Calculated properties

Compound; System; Functional; Remark; Result
H interstitial in amorphous In-Zn-O (In:Zn = 1:5); charge -1, as a hydroxyl whose O is bonded to Zn at 2.01 Å, Zn at 2.10 Å, Zn at 2.11 Å, with the next O 2.19 Å from H; DFT (r2SCAN); "a learned potential made the glass; this method's wavenumbers just missed their lab check"; "harmonic O–H bond-stretching wavenumber 3595 cm^-1; O–H bond length 0.974 Å; Bader charge of H 0.58 e"
amorphous SiO2 surface at a coverage of 4.1 OH per nm²; "C atom (in a molecule with no bond to the surface; bonded to 3 H and Si; one of 3 alike) of intact adsorbed trimethyl(pyrrolidino)silane, coverage 0.69 per nm²"; HSE06 ΔSCF on r2SCAN+rVV10 geometries; "its lab check passed, but had no case like this; one small patch, and a learned potential made the glass; the surface is metastable, as it has a lower form; at best metastable, as a reacted form is lower"; C 1s XPS peak position on a binding-energy scale zeroed at the adsorbate-free surface's vacuum level and calibrated with one measured line 290.07 eV
COOH adsorbed on (0001)-oriented ruthenium after prior adsorption of 1.3 C₅H₅ groups per nm²; 1.59 nm² cell; r2SCAN+rVV10//rev-vdW-DF2; the same calculation in rev-vdW-DF2 missed its lab check on clean surfaces; E_form (ref. H2O(g), CH4(g), H2(g)) 0.97 eV
freestanding (111)-oriented Hf0.5Zr0.5O2 thin film 3 cation layers thick, cut from the ferroelectric orthorhombic Pca2_1 phase; polar axis c, Hf and Zr in alternate planes, bare; HSE06 on r2SCAN+rVV10 geometries; "not checked against measurements; includes the effect of the field from its faces' net charge"; "surface excess energy per unit area relative to the parent crystal, averaged over both sides 1.234 J/m^2; energy above the bulk monoclinic (P21/c) polymorph 649.1 meV per cation"
clean TiN(100) surface; "reaction toluidine → C7H8N* + H* (by N-H scission, with the H going to the surface's N; toluidine = p-toluidine), 1.16 nm² cell"; r2SCAN+rVV10; -; newly formed H-N bond length in the product 1.04 Å
a-InGaZnO (In:Ga:Zn = 1:3:2); "Ga atom (neighbours O at 1.81, 1.82, 1.87 and 1.91 Å; nearest metal Zn at 3.08 Å; 2.39 Å from the defect) at interstitial H (charge +1; as a hydroxyl; nearest metals Ga at 2.4 Å, Zn at 2.5 Å, Ga at 2.9 Å, In at 3.0 Å and In at 3.0 Å)"; r2SCAN ΔSCF; "not checked against measurements; a learned potential made the glass; without the cell's charged background, about 0.2 eV higher per unit of positive charge"; ΔBE(Ga 2p) relative to the Ga mean in the defect-free film 0.51 eV
gas-phase reaction Al(nPr)3 → AlH(nPr)2 + propene; -; PBE0-D3(BJ); -; "absolute value of the TS imaginary frequency 615 cm^-1; d(C-H) of the breaking bond in the transition state 1.757 Å; d(Al-C) of the breaking bond in the transition state 2.132 Å; Al···H separation in the TS structure for the nascent bond 1.670 Å"
HN(CH3)2 adsorbed on the Si-terminated (112) surface of tetragonal MoSi2; -; rev-vdW-DF2; -; "vibrational zero-point energy change accompanying adsorption 0.08 eV; q_ads (Bader) -0.01 e; Δφ on adsorption at 1.24 nm² per adsorbate -1.09 eV; wavenumber of the stiffest harmonic adsorbate mode 3307 cm^-1"
gaseous HgBr2; from the crystal with space group Cmc21, 2 formula units per primitive cell; rev-vdW-DF2; -; "permanent electric dipole moment (μ) 0.00 D; lowest harmonic wavenumber 64 cm^-1; mean Hg-Br bond length 2.420 Å"
gas-phase reaction Si(CH3)2(N(CH3)2)2 + Si(OCH3)(OSiH3)3 → Si(CH3)2(OCH3)(N(CH3)2) + Si(OSiH3)3(N(CH3)2); "second reactant: a molecular model of a methoxy group; surface modeled: silica"; r2SCAN-D4//ωB97X-D3(BJ); not checked against measurements; ΔrH(298 K) -5.3 kJ mol⁻¹
Ti substitutional at the Se site of freestanding single-layer 2H-WSe2; -; r2SCAN+rVV10; not checked against measurements; formation energy when neutral (from hcp Ti and solid Se) 2.85 eV
Se–Au pair (neutral atoms, isolated); lowest electronic state found, head-on collision, by centre-of-mass energy; scalar-relativistic LDA; not checked against measurements; "internuclear separation at closest approach for E = 1000 eV 0.690 Å; internuclear separation at closest approach for E = 3000 eV 0.508 Å"